- rhombohedral ZnAl [R-3m], +3% biaxial strain parallel to (0001): PET-OMAD-S (machine-learned potential) volume 15.6 Å³ per atom